amorphous Ga-Zn oxide (Ga:Zn = 2:1), Zn atom (bonded to 5 O at 2.00 to 2.15 Å), defect-free, quenched sample 1 / r2SCAN with semicore states (remark: such values missed their lab check; a learned potential made the glass) / quadrupole coupling C_Q of ⁶⁷Zn 16.7 MHz
gaseous GeCl3(OEt) / PBE0-D3(BJ) / shortest Ge-Cl distance (centre to ligand) 2.106 Å / longest Ge-Cl distance (centre to ligand) 2.125 Å / Ge-O distance (centre to ligand) 1.736 Å / intrinsic atomic orbital charge on the central Ge 1.20 e / Bader charge on the central Ge 2.12 e
a-InGaZnO4 (cooling rate 270 K/ps), Zn atom (neighbours O at 1.98, 2.03, 2.07, 2.16 and 2.45 Å; nearest metal Ga at 2.91 Å; 2.51 Å from the defect) at interstitial H (charge +1; as a hydroxyl; nearest metals In at 2.5 Å, Zn at 2.5 Å, Zn at 2.7 Å, Zn at 2.7 Å and In at 2.7 Å) / LAK on r2SCAN geometries (remark: such values missed their lab check; a learned potential made the glass) / quadrupole coupling C_Q of ⁶⁷Zn -16.5 MHz / field-gradient asymmetry η 0.32
amorphous 5:1:3 indium-gallium-zinc oxide, O atom (bonded to 2 In and 2 Zn; 3.43 Å from the defect) at interstitial H (charge -1; as a hydroxyl; nearest metals Zn at 2.7 Å, In at 2.8 Å, In at 2.8 Å, In at 2.8 Å and Zn at 2.9 Å) / DFT (r2SCAN) (remark: not checked against measurements; a learned potential made the glass; it may ionize in a larger cell; metals trap two of the electrons, and in HSE06 such forms are almost never as stable as charge +1; includes a lasting rearrangement of the glass; without the cell's charged background, about 0.2 eV higher per unit of positive charge; with the core hole its sign may differ) / initial-state O 1s binding-energy shift (relative to its element's mean in the defect-free film) -0.02 eV / initial-state O 1s binding-energy shift (relative to the same atom without the defect) 0.17 eV
one N atom replacing one Al atom 2.8 Å under the Al-terminated (100) face of RuAl, N shifts off the site during geometry optimization / rev-vdW-DF2 (remark: this method missed its lab check on pure metals) / substitution energy (N taken from gaseous NH3 minus 3/2 H2, Al returned to solid Al) 4.22 eV / segregation energy (from the like site 5.8 Å deep, negative if this site is favored) -0.32 eV
interstitially incorporated O2 molecule in amorphous indium-gallium oxide (In:Ga molar ratio of 1:1), void-adjacent site where it sits as triplet O2 in charge state 0, neither O bonded to a metal / HISS (remark: a learned potential made the glass; not checked against measurements, and a related check on crystals missed; one site in one model) / effective correlation energy U 0.18 eV
diamond cubic elemental silicon, Ru_{i} center / hybrid DFT (HSE06) (remark: a lower state may be missing; a charge may not be stable; this method missed its lab check) / lowest stable charge -1 e
amorphous 1:3:6 indium-gallium-zinc oxide, O atom (bonded to 3 Zn; 3.27 Å from the defect) at an O vacancy (charge +2; the missing O was bonded to 1 Ga and 3 Zn; nearest metals Ga at 2.1 Å, Zn at 2.4 Å, Zn at 2.4 Å, Zn at 2.6 Å and Zn at 2.9 Å) / LAK on r2SCAN geometries (remark: such values missed their lab check; a learned potential made the glass; includes a lasting rearrangement of the glass) / quadrupole coupling C_Q of ¹⁷O 4.73 MHz
CHCHCHC* → CCHCHC* + H* on Ir(211) / rev-vdW-DF2 (remark: not checked against measurements) / reaction energy (each species adsorbed separately) -0.09 eV
hydrogenated amorphous silicon carbonitride (SiCN:H) with 39% H (modelled as Si36N22C28H54), reaction Si-H + H2 → Si-H + H2 of one molecule with one Si-H bond, at one 1.49 Å bond picked as typical, with the attacked Si bonded to 1 H, 1 N and 2 C, and the leaving H to 1 Si, at the transition state / r2SCAN+rVV10 (remark: the glass is a bond-switching model; other bonds change too) / Bader charge of the attacked Si 2.87 e / Bader charge of the leaving H -0.38 e / Bader charge of the molecule's attacking H -0.48 e / Bader charge of the transferred H 0.07 e
Ru (elemental ruthenium) in P6_3/mmc, hexagonal, hop of a single Mn impurity into an adjacent Ru vacancy, jump vector (0.33, 0.67, 0.5) in fractional coordinates, jump length 2.64 Å / DFT (r2SCAN) (remark: not checked against measurements) / energy barrier 1.16 eV
clean W(110), reaction MoF6 → MoF5* + F* at a full inhibitor layer of aniline (bound by aniline → C6H6N* + ½ H2; 2.0 per nm²), less one molecule per cell,, lateral cell area: 1.48 nm² / r2SCAN+rVV10 (remark: not checked against measurements; other bonds change too) / reaction energy (from the separated reactants to the adsorbed products) -5.91 eV